Simulation summary

[r2SCAN] RuPt (R-3m), (11-20) surface, 5.4 Å film: work function φ = 4.98 eV
[PBEsol] orthorhombic MnFe2Ga (Immm), (010) face, 4.0 Å slab: work function φ = 4.47 eV
[HSE06] MgPd4Sn2 (R-3m), (0001) surface, 21.7 Å film: work function φ = 4.36 eV
[r2SCAN+rVV10+SOC] tetragonal Ru2PtCuAl2 (P4/mmm), (110) face, 4.3 Å slab: work function φ = 4.67 eV